First-principles data

Within ωB97X-D3(BJ), the ligand redistribution MoF5(g) + TiCl4(g) → MoClF4(g) + TiCl3F(g) is found to have a Mo-Cl distance (new bond in the first product) of 2.21 Å, a Mo-Cl Mayer bond order (new bond in the first product) of 1.17, a Hirshfeld charge on the Mo in the first product of 0.98 e, a Ti-F distance (new bond in the second product) of 1.73 Å, a Ti-F Mayer bond order (new bond in the second product) of 1.03 and a Hirshfeld charge on the Ti in the second product of 0.52 e. Cl diffusion along the coincidence interface of Rh(111) with two sheets of graphene (matched at 13:16 surface cells, rotated by 13.9°, graphene strained by -1.6% and -1.6%) was studied in r2SCAN+rVV10 (remark: the same calculation in r2SCAN missed its lab check; an idealized interface), where its activation energy including any defect formation (along [-101]) equals 0.70 eV, its activation energy including any defect formation (along [1-21]) equals 0.70 eV, its activation energy in the easiest direction minus the bulk's equals -2.26 eV and its activation energy in the easiest direction minus the bulk's, plus the segregation energy equals -5.21 eV. an α-In2Se3-type monolayer of Al2Te3 (in a form with sixfold metals and the middle anion centred (AbCaB), on its own relaxed lattice) was studied in r2SCAN+rVV10 (remark: not checked against measurements), where its energy relative to the polar form equals 276.46 meV per 5-atom cell. The point defect Ge_{P} in ordered Ga0.25Al0.75P (space group No. 215) (an ordered alloy) was studied in hybrid DFT (HSE06) (remark: not checked against measurements), where its zero phonon line (electron capture at charge 0) equals 1.58 eV, its relaxation energy (electron capture at charge 0) equals 0.35 eV, its mean phonon energy (electron capture at charge 0) equals 40 meV, its lower bound on the Huang Rhys factor (electron capture at charge 0) equals 8.9, its classical barrier to nonradiative capture (electron capture at charge 0) equals 1.06 eV and its emission peak if radiative (electron capture at charge 0) equals 1.22 eV. An In atom (neighbours O at 2.02, 2.11, 2.13, 2.15 and 2.29 Å; nearest metal Ga at 2.91 Å; 5.43 Å from the defect) at an O vacancy holding one H (charge 0; as H on metal; the missing O was bonded to 1 In and 2 Ga; nearest metals Ga at 1.7 Å, Ga at 1.9 Å, In at 2.4 Å, Ga at 3.4 Å and Zn at 3.5 Å) in amorphous In-Ga-Zn-O (In:Ga:Zn = 1:4:1) was studied in DFT (r2SCAN) (remark: a learned potential made the glass; it may ionize in a larger cell; this form is never the stable one in HSE06), where its net s spin on the atom (in its PAW sphere) equals 0.007 electrons, its net p spin on the atom (in its PAW sphere) equals 0.002 electrons and its net d spin on the atom (in its PAW sphere) equals 0.001 electrons. The point defect Bi_{Ta} in tantalum hemicarbide (space group No. 164) (rich limits set by the pure elements or spontaneous vacancies, ignoring other compounds) was studied in RPBE on r2SCAN geometries (remark: not checked against measurements), where its solution energy (Ta-rich, Bi from bulk Bi) equals 5.29 eV and its solution energy (C-rich, Bi from bulk Bi) equals 4.30 eV. A V atom (in Cl2OV; bonded to O and 2 Cl, and to N of the surface) of the adsorbed product of the step N-H* + VOCl3 → N-VOCl2* + HCl on β-Si3N4(0001) surface with 6.0 NH2 and 6.0 NH groups per nm² (coverage 0.67 per nm²) was studied in r2SCAN ΔSCF on r2SCAN+rVV10 geometries (remark: not checked against measurements; the product may have lower forms; less sure for a transition metal in a compound), where its initial-state part of the V 2p3/2 shift (relative to V bonded to O and 3 Cl in gaseous VOCl3) equals -2.19 eV. Within r2SCAN on r2SCAN+rVV10 geometries, an O atom (in OH; bonded to H, and to 2 Pt of the surface; donating an H bond to O) of reacted H2O2 (split into 2 × OH (on Pt)) on adsorbate-free Pt(111) (coverage 0.94 per nm²) (remark: other products may be lower) is found to have a Bader charge of O (ground state) of -0.97 e, a Bader charge of O (with the core hole, counting its charge) of -0.73 e and an adsorbate's gain of Bader electrons with the core hole (which overstates the charge transfer) of 0.72. Within r2SCAN+rVV10//rev-vdW-DF2, the splitting of surface-bound CH3OH into surface-bound CH3O and one H adatom on Ru(10-15) with C6H5C2H5 preadsorbed at an areal density of 1.8 nm⁻² (1.69 nm² cell, PhEt: ethylbenzene) (remark: the same calculation in rev-vdW-DF2 missed its lab check on clean surfaces' barriers) is found to have an activation barrier from the adsorbed reactant of 0.38 eV and a reverse activation barrier from the separately adsorbed products of 1.56 eV. Within rev-vdW-DF2, an ordered monolayer of the phosphonic acid C7H9O3P (R-PO(OH)2 → RPO3H* + ½ H2, R = benzyl) on unfunctionalized TiN(100) (3.74 molecules per nm², 1 per cell) (remark: this kind of calculation missed its lab check) is found to have a monolayer thickness (from the uncoated surface's top atom to the molecules', not counting H) of 7.3 Å. An O atom (neighbours Ga at 1.87 Å (which has 4 O), Zn at 1.95 Å (5 O), Zn at 2.12 Å (4 O), Zn at 2.15 Å (4 O)) in amorphous In-Ga-Zn-O (In:Ga:Zn = 1:3:2) (defect-free, quenched sample 6, 1 eV broadening, energy scale calibrated to ZnO's measured peak) was studied in r2SCAN with half a core hole (remark: such values missed their lab check; a learned potential made the glass), where its onset of the O K-edge absorption (where the cross-section reaches 0.25 Mb) equals 532.49 eV, its centroid of the O K-edge absorption (over 528 to 548 eV) equals 538.85 eV, its peak energy of the O K-edge absorption (1st of 2 peaks) equals 535.1 eV and its peak energy of the O K-edge absorption (2nd of 2 peaks) equals 545.1 eV. The V_{Mg}-Na_{Mg} associate in rock salt magnesium oxide (charge -1, spin 1, about C2v symmetry, nucleus: Mg with 6 O at 2.02 to 2.17 Å, 2.17 Å from the atom with the most spin, mean of 2 alike) was studied in hybrid DFT (HSE06) (remark: the isotropic part lacks core polarization), where its isotropic ²⁵Mg hyperfine coupling a equals 2.37 MHz and its axial ²⁵Mg hyperfine coupling b (A∥ = a + 2b) equals -0.49 MHz. An O atom (bonded to S) of intact adsorbed MeSO3H on bare W(110) (coverage 0.88 per nm²) was studied in r2SCAN ΔSCF on r2SCAN+rVV10 geometries (remark: not checked against measurements; at best metastable, as a reacted form is lower), where its initial-state part of the O 1s shift (relative to O bonded to S in gaseous MeSO3H, after adding the adsorbate-free surface's work function) equals 1.10 eV. The reaction AsH3(g) + Cl* → AsH2* + HCl(g) (exchange with a surface group; the molecule's H atom bonds to the surface group's Cl atom, and the rest of the molecule stays on the surface) at a surface In atom on otherwise bare InAs(110) (a neighbouring As bears H, 1.57 nm² cell) was studied in HSE06-D3(BJ)//r2SCAN+rVV10 (remark: not checked against measurements; no saddle was found), where its activation barrier (from the adsorbed state) equals 1.41 eV. the Si-Br cleavage reaction between the OH⁻ anion and halogen-etched silicon in aqueous media (cluster model: Si(SiH3)3-Br) (3 further explicit waters, etchant at 1 mol/L, direct path with no adduct) was studied in ωB97M-V/SMD//B3LYP-D4 (remark: this method missed its lab check; rough, as its top isn't a saddle), where its Gibbs energy barrier at 25 °C (largest rise from the reactants or any minimum reached first) equals 30.7 kJ/mol, its log10 of the Eyring rate per bond in s⁻¹ (25 °C, 1 mol/L of etchant) equals 7.4 and its log10 of the second-order Eyring rate constant per bond in L mol⁻¹ s⁻¹ (25 °C, dilute limit) equals 7.4. An In atom (bonded to 5 O; to 6 O without the defect; 2.37 Å from the defect) at an O vacancy holding one H (charge -1; as H on metal; the missing O was bonded to 4 In; nearest metals In at 1.7 Å, In at 2.4 Å, In at 2.5 Å, In at 2.5 Å and Zn at 2.8 Å) in amorphous In-Zn oxide (In:Zn = 2:1) was studied in LAK on r2SCAN geometries (remark: such values missed their lab check, which had only other elements; a learned potential made the glass; it may ionize in a larger cell; metals trap two of the electrons, and in HSE06 such forms are almost never as stable as charge +1; includes a lasting rearrangement of the glass), where its quadrupole coupling C_Q of ¹¹⁵In equals -66 MHz. A Ga atom (bonded to 4 O; 2.49 Å from the defect) at interstitial H (charge -1; as H on metal; nearest metals In at 1.8 Å, Ga at 2.3 Å, Ga at 2.5 Å, In at 3.0 Å and In at 3.1 Å) in amorphous indium gallium oxide with an atomic In:Ga ratio of 1:2 was studied in HSE06 on r2SCAN geometries (remark: such values missed their lab check; a learned potential made the glass; usually not the lowest form at this charge), where its quadrupole coupling C_Q of ⁷¹Ga equals 20.4 MHz. Within DD-PBE0 on HSE06 geometries, the Zn_{Ga}-Fe_{Ga} associate in wurtzite gallium nitride (charge 0, spin 2, about C1 symmetry) is found to have a net spin on all the Fe atoms of 3.70 electrons, a net spin on all the Ga atoms of 0.13 electrons, a net spin on all the N atoms of 0.18 electrons and a net spin on all the Zn atoms of -0.01 electrons. An O vacancy with added F (charge +1; 6.0 Å into the amorphous InGaZnO4 from the interface; nearest its centre are F at 0.0 Å, Zn at 2.0 Å and In at 2.1 Å) in a stack of a-Al2O3 on a-InGaZnO4 was studied in PBEsol on HSE06 geometries (remark: atoms' shifts narrowly missed their lab check; one small model of the interface; includes a wider rearrangement of the stack), where its initial-state Ga 2p binding-energy shift caused by the defect (one atom 3.6 Å from the defect's centre) equals 0.15 eV, its initial-state O 1s binding-energy shift caused by the defect (one atom 3.7 Å from the defect's centre) equals 0.16 eV and its initial-state Ga 2p binding-energy shift caused by the defect (one atom 3.7 Å from the defect's centre) equals 0.08 eV. Within optB86b-vdW on r2SCAN geometries, Pd migration by the vacancy mechanism in HfC (space group Fm-3m) (on C's site, paired with a vacancy of C) (remark: not checked against measurements) is found to have a solute-vacancy binding energy (positive if they attract) of 0.17 eV. Within rev-vdW-DF2, the reaction Ir(MeCp)(chd)* → Ir(MeCp)* + chd* on Ir(111) precovered with 5.6 NH per nm² (1.61 nm² cell, chd: 1,3-cyclohexadiene) (remark: this method missed its lab check on clean surfaces' barriers; the layer has a lower arrangement that the search missed; the search may have missed a lower arrangement of the layer; a lower path, on which other bonds change too, may exist; DFT didn't follow the whole path) is found to have an activation barrier from the adsorbed reactant of 1.91 eV and an energy of the transition state relative to the gas-phase reactant of 0.93 eV. The Zn_{In}-Sn_{In} associate in bixbyite indium oxide (charge +1, spin 1/2, on the In site with 6 O at a mean 2.19 Å and the In site with 6 O at a mean 2.19 Å, about C1 symmetry, nucleus: Sn with 6 O at 2.06 to 2.14 Å, part of the defect, 5.67 Å from the atom with the most spin) was studied in r2SCAN on HSE06 geometries (remark: a lower, rearranged state exists), where its net spin on the atom (in its Voronoi cell) equals 0.000 electrons. Within HSE06 on r2SCAN geometries, an O atom (bonded to 3 Ga; 2.59 Å from the defect) at interstitial H (charge -1; as H on metal; nearest metals Ga at 1.7 Å, Zn at 1.7 Å, Ga at 3.0 Å, Ga at 3.1 Å and Ga at 3.2 Å) in amorphous gallium zinc oxide with an atomic Ga:Zn ratio of 5:1 (remark: such values missed their lab check; a learned potential made the glass; usually not the lowest form at this charge; includes a lasting rearrangement of the glass) is found to have a quadrupole coupling C_Q of ¹⁷O of -3.10 MHz. Ce-alloyed polar Pca2₁ ZrO2 with Ce on 12.5% of cation sites ((111) film at -2% biaxial strain, one quasi-random Zr28Ce4O64 cell, lowest unconstrained path found for polarization reversal in 32 formula units) was studied in r2SCAN+rVV10 (remark: not checked against measurements), where its switching barrier equals 9.0 meV per formula unit. yttrium-doped HfO2 in the polar Pca2_1 phase, Y on 6.25% of cation sites with compensating V_O on 1.56% of O sites ((111) film at -2% biaxial strain, one quasi-random Hf30Y2O63 cell, uniform polarization reversal with the polar and spacer layers swapping roles) was studied in r2SCAN+rVV10 (remark: this method missed its lab check; real films switch at far lower fields), where its intrinsic coercive field from the path's steepest slope (forward) equals 12.0 MV/cm and its intrinsic coercive field from the path's steepest slope (backward) equals 10.6 MV/cm. The point defect Ga_{Ta} in tantalum disilicide (space group No. 180) was studied in optB86b-vdW on r2SCAN geometries (remark: not checked against measurements), where its solution energy (against bulk Ga and bulk Ta) equals 4.07 eV. SiH3(NMe2) adsorbed on fluorinated anatase TiO2(001), with 4.7 terminal F per nm² (coverage 0.78 per nm², intact) was studied in HSE06-D3//r2SCAN+rVV10 (remark: not checked against measurements; the real surface's reconstruction is left out), where its adsorption energy (negative if bound) equals -1.46 eV. gaseous AlH(OH) (name: hydrido(hydroxo)aluminium) was studied in binary-encounter-Bethe (BEB) theory on G0W0 levels//ωB97X-D3(BJ) (remark: not checked against measurements), where its total electron-impact ionization cross section at 70 eV equals 5.73 Å², its total electron-impact ionization cross section at 100 eV equals 5.46 Å², its total electron-impact ionization cross section at 200 eV equals 4.24 Å², its total electron-impact ionization cross section at 500 eV equals 2.46 Å² and its total electron-impact ionization cross section at 1000 eV equals 1.49 Å². An ordered monolayer of the phosphonic acid C8H19O3P (R-PO(OH)2 → RPO3* + H2, R = octyl) on bare Ni(111) (3.85 molecules per nm², 1 per cell) was studied in rev-vdW-DF2 (remark: not checked against measurements; uncertain by about 0.2 μB), where its change in the ferromagnetic slab's spin moment on coating equals 0.6 μB per molecule. subsurface O interstitial in tetragonal MoSi2(110), Mo/Si-terminated (1.9 O atoms/nm², most stable site 2.15 to 4.3 Å deep) was studied in rev-vdW-DF2, where its largest displacement of a host atom equals 0.37 Å and its strain energy of the host lattice equals 1.64 eV. Within r2SCAN+rVV10//rev-vdW-DF2, the reaction W(CH3)6* → W(CH3)5* + CH3* on Si-terminated tetragonal WSi2(112) precovered with 14.5 Si per nm² (1.24 nm² cell) (remark: the same calculation in rev-vdW-DF2 missed its lab check on clean surfaces' barriers; the search may have missed a lower arrangement of the layer) is found to have an energy of the transition state relative to the gas-phase reactant of 0.01 eV. Within HISS, V_O near the a-SiO2/β-Ga2O3(-201) interface (5.1 Å into the amorphous SiO2 from interface 1, total charge 0, reaction: Si-Si + H2O → Si-OH + H-Si) (remark: one path at one site in one model; an end point may not be fully relaxed; not checked against measurements) is found to have a forward barrier of 1.44 eV, a reverse barrier of 2.85 eV and a reaction energy (final less initial state) of -1.41 eV.